Relaxed structures from a DFT study of the reaction O-La(iPrCp)2* + O3 → O-La(iPrCp)(iPrCpO3)* (oxidant's insertion; following O-H* + La(iPrCp)3 → O-La(iPrCp)2* + iPrCpH; the grafted La is bonded to two O and two OH of the surface) on α-cristobalite SiO2(101) with 4.9 single silanols per nm²

They can include metastable forms and reference structures, such as a clean host or a free molecule. Learned potentials proposed many of the starting structures, and made any amorphous part.

A slab (C16H37LaO67Si32), relaxed in r2SCAN+rVV10 with the first 40 atoms held:
153
Lattice="12.8567 0 0 -2.0524 12.6918 0 0 0 27.5" pbc="T T F"
H 7.08 2.814 6
H 3.353 5.987 6
H -0.375 9.16 6
H 8.755 12.333 6
H 1.73 0.184 6.474
H 10.859 3.357 6.474
H 7.132 6.53 6.474
H 3.405 9.703 6.474
O 5.86 1.102 7.332
O 2.133 4.275 7.332
O 11.262 7.448 7.332
O 7.535 10.621 7.332
Si 6.589 2.542 7.355
Si 2.862 5.715 7.355
Si -0.866 8.888 7.355
Si 8.264 12.061 7.355
Si 2.254 0.295 7.843
O 9.267 0.518 7.773
Si 11.383 3.467 7.843
O 5.539 3.691 7.773
Si 7.656 6.64 7.843
O 1.812 6.864 7.773
Si 3.929 9.813 7.843
O 10.941 10.037 7.773
O 0 2.816 7.898
O 9.129 5.989 7.898
O 5.402 9.162 7.898
O 1.675 12.335 7.898
Si 5.232 0.017 8.345
O 2.383 1.84 8.29
Si 1.505 3.19 8.345
O 11.512 5.013 8.29
Si 10.634 6.363 8.345
O 7.785 8.186 8.29
Si 6.907 9.536 8.345
O 4.058 11.358 8.29
O 7.806 2.577 8.414
O 4.078 5.75 8.414
O 0.351 8.923 8.414
O 9.481 12.096 8.414
Si 9.102 1.722 8.849
Si 5.377 4.893 8.849
Si 10.781 11.242 8.848
O 10.41 2.67 8.864
O 6.682 5.846 8.863
Si 1.651 8.065 8.853
O 2.952 9.02 8.862
O -0.775 12.195 8.865
O 5.253 0.638 9.837
O 1.509 3.78 9.849
O 10.672 7.006 9.822
O 6.974 10.145 9.838
O 8.867 1.176 10.346
O 5.176 4.311 10.338
O 1.448 7.49 10.348
O 10.581 10.682 10.352
O 9.234 5.291 11.2
Si 9.994 6.717 11.247
O 5.416 8.538 11.222
Si 6.217 9.935 11.243
O 1.687 11.692 11.216
Si 4.582 0.389 11.283
Si 0.877 3.559 11.315
O 0.05 2.163 11.351
O 5.279 11.203 11.52
O 3.598 1.625 11.631
O -0.128 4.786 11.634
O 8.926 7.899 11.563
Si 9.332 1.35 11.883
Si 5.656 4.562 11.863
Si 1.939 7.703 11.879
Si 11.04 10.864 11.89
O 10.793 0.68 12.061
O 7.127 3.93 12.095
O 3.396 7.069 12.118
O -0.351 10.257 12.146
O 5.79 6.125 12.216
O 2.04 9.275 12.245
O 9.498 2.908 12.31
O 5.698 0.318 12.445
Si 12.311 1.099 12.411
O 2.039 3.564 12.435
Si 8.668 4.291 12.354
O 11.133 6.756 12.394
Si 4.941 7.503 12.407
O 7.362 9.9 12.44
Si 1.2 10.647 12.36
O -1.758 12.409 12.358
Si 8.722 9.031 12.685
O 8.278 0.602 12.837
Si 3.397 2.743 12.792
O 4.613 3.809 12.835
Si -0.381 5.922 12.761
O 0.868 6.944 12.835
O 9.98 10.026 12.793
Si 5.013 12.2 12.797
O 8.842 5.063 13.791
O 5.213 8.139 13.831
O 1.392 11.341 13.824
O 12.441 1.815 13.87
H 8.457 7.335 14.115
O 8.422 8.304 14.13
H 2.303 11.39 14.143
O 4.908 11.354 14.133
H 9.718 5.006 14.194
O -0.701 5.227 14.198
H 3.123 1.117 14.296
O 3.28 2.065 14.253
H -0.309 4.361 14.359
H 12.181 1.306 14.643
H 5.913 5.496 14.929
H 3.674 6.286 14.934
H 9.362 11.157 14.874
H 2.877 9.163 15.021
H 9.411 0.239 15.111
H 1.766 7.801 15.132
La 6.235 9.756 15.065
H 10.854 9.499 15.365
C 2.166 8.658 15.679
C 8.612 11.165 15.653
C 7.576 12.12 15.791
C 5.519 5.665 15.93
C 4.059 6.141 15.946
H 1.339 9.34 15.882
H 7.222 7.097 16.248
H 3.43 5.389 16.431
C 10.88 9.365 16.447
H 9.119 8.195 16.529
O 5.752 4.461 16.644
C 4.065 7.424 16.724
H -1.317 8.521 16.66
C 8.538 10.247 16.735
C 6.325 6.725 16.756
H -1.539 10.264 16.89
C 6.837 11.79 16.94
C 2.82 8.209 16.99
C 9.487 9.105 17.022
C 5.303 7.749 17.136
H 1.457 6.539 17.273
H 5.983 12.332 17.322
C 7.427 10.64 17.52
H 3.109 9.099 17.563
C 1.825 7.402 17.832
H 5.534 8.575 17.804
O 6.844 5.979 17.862
O 5.849 4.939 18.001
H 0.965 8.025 18.083
C 9.565 8.797 18.517
H 7.123 10.187 18.453
H 10.264 7.979 18.699
H 2.278 7.047 18.759
H 8.597 8.493 18.92
H 9.904 9.674 19.074

A slab (C16H37LaO67Si32), relaxed in r2SCAN+rVV10 with the first 40 atoms held:
153
Lattice="12.8567 0 0 -2.0524 12.6918 0 0 0 27.5" pbc="T T F"
H 7.08 2.814 6
H 3.353 5.987 6
H -0.375 9.16 6
H 8.755 12.333 6
H 1.73 0.184 6.474
H 10.859 3.357 6.474
H 7.132 6.53 6.474
H 3.405 9.703 6.474
O 5.86 1.102 7.332
O 2.133 4.275 7.332
O 11.262 7.448 7.332
O 7.535 10.621 7.332
Si 6.589 2.542 7.355
Si 2.862 5.715 7.355
Si -0.866 8.888 7.355
Si 8.264 12.061 7.355
Si 2.254 0.294 7.843
O 9.266 0.518 7.774
Si 11.383 3.467 7.843
O 5.539 3.691 7.774
Si 7.656 6.64 7.843
O 1.812 6.864 7.774
Si 3.929 9.813 7.843
O 10.942 10.037 7.774
O 0 2.816 7.898
O 9.129 5.989 7.898
O 5.402 9.162 7.898
O 1.675 12.335 7.898
Si 5.232 0.017 8.345
O 2.383 1.84 8.29
Si 1.505 3.19 8.345
O 11.512 5.013 8.29
Si 10.634 6.363 8.345
O 7.785 8.186 8.29
Si 6.907 9.536 8.345
O 4.058 11.358 8.29
O 7.806 2.577 8.414
O 4.078 5.75 8.414
O 0.351 8.923 8.414
O 9.48 12.096 8.414
Si 9.101 1.718 8.847
Si 1.649 8.066 8.846
Si 10.782 11.241 8.848
O 10.407 2.67 8.865
Si 5.38 4.892 8.852
O 6.681 5.849 8.862
O 2.953 9.018 8.863
O -0.776 12.198 8.864
O 5.259 0.651 9.829
O 1.499 3.795 9.847
O 10.645 6.995 9.832
O 6.982 10.164 9.83
O 8.869 1.12 10.323
O 5.204 4.305 10.342
O 1.421 7.491 10.334
O 10.612 10.668 10.353
O 5.443 8.525 11.175
Si 6.215 9.937 11.226
O 1.711 11.702 11.214
Si 4.596 0.406 11.278
O 0.033 2.198 11.342
Si 0.875 3.583 11.322
O 9.228 5.328 11.29
Si 9.999 6.744 11.285
O 5.254 11.186 11.513
O 3.603 1.633 11.626
O 8.97 7.958 11.618
O -0.113 4.816 11.673
Si 1.962 7.704 11.843
Si 9.358 1.308 11.85
Si 5.687 4.558 11.869
Si 11.083 10.889 11.884
O 10.823 0.641 12.028
O 3.413 7.045 12.026
O 7.147 3.918 12.128
O 9.525 2.873 12.217
O 5.81 6.126 12.208
O 2.082 9.273 12.214
O -0.316 10.267 12.173
O -1.688 12.444 12.297
O 5.725 0.35 12.429
Si 12.33 1.102 12.386
O 2.049 3.57 12.431
Si 8.699 4.25 12.392
O 11.164 6.79 12.407
Si 4.945 7.495 12.352
O 7.344 9.912 12.435
Si 1.245 10.646 12.354
Si 8.737 9.114 12.707
O 8.319 0.562 12.827
Si 3.408 2.754 12.786
O 4.625 3.817 12.832
Si -0.35 5.966 12.787
O 0.923 6.962 12.84
O 9.996 10.11 12.813
Si 5.02 12.2 12.783
O 5.129 8.165 13.775
O 1.489 11.317 13.823
O 12.455 1.781 13.857
O 8.916 4.851 13.887
H 2.419 11.411 14.078
O 4.875 11.366 14.125
O 3.314 2.072 14.249
H 9.823 4.86 14.218
O 8.384 8.503 14.19
H 3.068 1.144 14.289
O -0.677 5.361 14.259
H 12.213 1.268 14.631
H 0.01 4.883 14.733
H 2.927 6.545 14.685
H 5.176 5.742 14.756
H 9.085 8.167 14.756
H 3.027 9 15.079
La 6.138 9.719 15.069
H 7.788 12.649 15.106
H 0.644 9.413 15.246
H 0.875 7.66 15.299
C 4.721 5.796 15.746
C 3.281 6.332 15.694
H 9.445 10.622 15.697
C 1.061 8.593 15.832
C 7.663 11.934 15.909
C 2.553 8.835 16.056
H 4.727 4.782 16.156
C 8.516 10.844 16.205
O 2.321 5.454 16.263
H 2.225 10.922 16.509
C 5.443 6.749 16.638
H 8.682 7.429 16.556
C 3.236 7.589 16.64
H 10.129 8.477 16.609
H 0.536 8.541 16.786
C 6.582 11.898 16.811
H 5.748 12.586 16.826
H 6.487 6.613 16.905
C 2.766 10.073 16.928
H 3.817 10.371 17.013
C 4.664 7.736 17.094
C 9.358 7.986 17.212
C 7.962 10.117 17.286
O 2.531 5.697 17.671
O 2.413 7.133 17.738
C 6.76 10.779 17.652
H 9.87 7.251 17.837
H 4.963 8.481 17.823
H 2.392 9.902 17.94
C 8.609 9.005 18.072
H 6.129 10.503 18.487
H 7.815 8.472 18.612
H 10.383 10.122 18.621
C 9.562 9.599 19.117
H 9.988 8.816 19.75
H 9.044 10.317 19.752
